Calculated properties

Formula, Symmetry, System, Theory, Remark, Result
half-reaction [VCl2(H2O)4]⁺(aq) + e⁻ → [VCl2(H2O)4](aq), -, -, LC-ωPBE-D3(BJ)/SMD//B3LYP-D4 with no outer waters and a literature proton hydration energy, the same calculation in ωB97M-V/SMD missed its lab check; the method's mean absolute error on like measurements is 0.44 V, standard reduction potential vs. SHE 0.23 V
orthorhombic HfO2, "Pca2_1, No. 29", "In_{i} defect, in the lowest form on its migration path", r2SCAN meta-GGA, depends on the cell's size; not checked against measurements, "lowest eigenvalue of the elastic dipole tensor in charge state +3, with the Fermi level at the VBM (positive for lattice expansion) 26.3 eV; median eigenvalue of P_ij for q = +3 and E_F = E_v (positive = lattice expansion) 31.9 eV; P_1 in the +3 charge state for E_F = E_v (elastic dipole principal values ordered P_1 ≥ P_2 ≥ P_3, positive for dilatation of the crystal) 50.5 eV"
product-side complex on the gas-phase ligand-exchange pathway from WO2Cl2 + Si2H6 to WH(O)2Cl + SiH3SiH2Cl, -, singlet, PW6B95-D3(BJ)//ωB97X-D3(BJ), not checked against measurements, "H(298 K) − ΣH(free reactants, 298 K) 18.4 kJ mol⁻¹"
gas-phase reaction SbCl2(OMe) → SbCl2 + OMe, -, -, PBE0-D3(BJ), not checked against measurements, "BDE at 298 K 286.1 kJ mol⁻¹; reaction entropy ΔS_r (298 K, 1 bar) 167 J/(mol K)"
"TiN/o-Hf0.5Zr0.5O2/TiN stack in short circuit ((001)-oriented Pca2_1 film, Ti-terminated (111) electrodes)", -, "8 cation planes thick, ordered alloy, rock-salt TiN strained to fit the film, abrupt single-domain model, polarization counted from cubic fluorite, polarized from bottom to top, with one O vacancy between cation planes 6 and 7 from the bottom, on a site that is threefold in the bulk, one per 79 Å², neutral cell", r2SCAN+rVV10, not checked against measurements; the film became distorted at an interface, distance between the vacant site and its nearest Zr neighbour in the relaxed structure 2.19 Å; distance between the vacant site and its nearest O neighbour in the relaxed structure 2.51 Å; distance between the vacant site and its nearest Hf neighbour in the relaxed structure 2.05 Å
"methylated amorphous SiO2 (a model of SiOCH), with 2.8 Si-CH3 and 1.4 OH per nm²", -, "reaction O-H* + Ta(NMe2)5 → O-Ta(NMe2)4* + HNMe2 (Ta(NMe2)5 = pentakis(dimethylamido)tantalum) at a full inhibitor layer of (dimethylamino)trimethylsilane (bound by SiMe3(NMe2) + H* → SiC3H9* + C2H7N; 0.7 per nm²), 1.45 nm² cell, gas at 10 Pa", transition-state theory on HSE06-D3(BJ)//r2SCAN+rVV10, not checked against measurements; one patch of a glass that a learned potential made; the slab may have a lower form; with estimated vibrations, "activation energy of the reaction from the adsorbed state, from the local Arrhenius slope at 250 °C 0.94 eV; log10 of the first-order rate constant for reaction of the adsorbed species, in s⁻¹, at 250 °C 4.8; log10(k_rev/s⁻¹) at 250 °C 4.8; log10 of the fraction of impinging molecules that react at 250 °C -7.3"
the reaction PF2* → PF* + F* on Ni-terminated δ-Ni2Si(100) (axes b < a < c), -, -, rev-vdW-DF2, -, r(P···F) of the scissile bond in the transition structure 1.98 Å; magnitude of the TS imaginary frequency with the slab atoms held fixed 239 cm^-1; q_Bader(ads) at the TS -0.53 e; zero-point energy correction to the forward activation energy -0.03 eV
α-ThSi2-type LaSi2, "I4_1/amd, No. 141", "(001) top surface, current in that plane and perpendicular to [100], single crystal with fully diffuse surfaces", r2SCAN + a Boltzmann size-effect model, not checked against measurements; its bulk resistivity comes from a calculation that missed its lab check, resistivity of a 5 nm wide square wire at 295 K 45.2 μΩ cm; resistivity of a 10 nm wide square wire at 295 K 33.8 μΩ cm; resistivity of a 20 nm wide square wire at 295 K 27.8 μΩ cm
non-crystalline In–Ga–Zn oxide with [In]:[Ga]:[Zn] = 3:1:2, -, "O atom (bonded to 2 In and 2 Zn; 2.52 Å from the defect) at an O vacancy (charge +2; the missing O was bonded to 3 In and 1 Zn; nearest metals In at 2.4 Å, In at 2.5 Å, In at 2.6 Å, Zn at 2.8 Å and In at 3.5 Å)", r2SCAN meta-GGA, such values missed their lab check; a learned potential made the glass, C_Q (e²qQ/h) of ¹⁷O -2.45 MHz; EFG asymmetry parameter η 0.35
MoO bound to the (001) face of β-Mo2N terminated by both molybdenum and nitrogen, -, -, rev-vdW-DF2, this method missed its lab check, "formation energy, ΔE_form, using solid Mo, H2O gas and H2 gas as references 0.34 eV"
2×2 Al-adatom reconstruction of clean AlN(0001), -, "neutral In atom on Al's site, 1.00 nm² cell", HSE06-D3(BJ)//r2SCAN+rVV10, "its k-points omit Γ, so the gap may be too wide", "theoretical gap of the thin slab with its surface states (with In in the fifth atomic layer) 1.83 eV; highest occupied level of the slab (with In in the fifth atomic layer, relative to vacuum) -4.62 eV; lowest unoccupied level of the slab (with In in the fifth atomic layer, relative to vacuum) -2.79 eV"
gas-phase reaction Hf(iBu)4 → HfH(iBu)3 + Me2C=CH2, -, -, transition-state theory on PBE0-D3(BJ), not checked against measurements; the saddle lies below the separated products, log10 of the high-pressure-limit rate constant in s⁻¹ at 200 °C 1.2; log10 of the high-pressure-limit rate constant in s⁻¹ at 300 °C 3.2; log10 of the high-pressure-limit rate constant in s⁻¹ at 400 °C 4.7
non-crystalline In–Ga–Zn oxide with [In]:[Ga]:[Zn] = 2:2:1, -, "In atom (bonded to 5 O at 2.06 to 2.21 Å), defect-free, quenched sample 1", LAK on r2SCAN geometries, "such values missed their lab check, which had only other elements; a learned potential made the glass", ¹¹⁵In NMR quadrupolar coupling parameter C_Q -213 MHz
beta-Si3N4, "P6_3/m, No. 176", "Va_{N}-Va_{Si} complex, on the N site with 3 Si neighbours at a mean 1.73 Å, net spin 3 μB at charge +2 and 2 μB at charge +1", DD-r2SCAN, the same atoms are lower as another defect; the spin is unsure; such values missed their lab check, "PL FWHM (0 K, electron capture, initial charge +2) 0.53 eV"
"InGaZnO4 (amorphous, quench rate = 270 K/ps)", -, "O atom (bonded to 2 In and 1 Ga; 3.14 Å from the defect) at an O vacancy (charge +2; the missing O was bonded to 1 In, 1 Ga and 1 Zn; nearest metals Zn at 2.1 Å, In at 2.5 Å, Ga at 3.0 Å, Ga at 3.1 Å and Ga at 3.5 Å)", r2SCAN meta-GGA, such values missed their lab check; a learned potential made the glass, C_Q (e²qQ/h) of ¹⁷O 4.57 MHz; EFG asymmetry parameter η 0.26
non-crystalline In–Ga–Zn oxide with [In]:[Ga]:[Zn] = 2:1:1, -, "O atom (bonded to 2 In and 1 Ga; 3.29 Å from the defect) at an O vacancy holding one H (charge -1; as H on metal; the missing O was bonded to 3 In and 1 Ga; nearest metals In at 1.8 Å, In at 2.4 Å, Ga at 2.6 Å, In at 3.5 Å and In at 3.6 Å)", HSE06 on r2SCAN geometries, "such values missed their lab check; a learned potential made the glass; it may ionize in a larger cell; metals trap two of the electrons, and in HSE06 such forms are almost never as stable as charge +1; includes a lasting rearrangement of the glass", C_Q (e²qQ/h) of ¹⁷O 4.76 MHz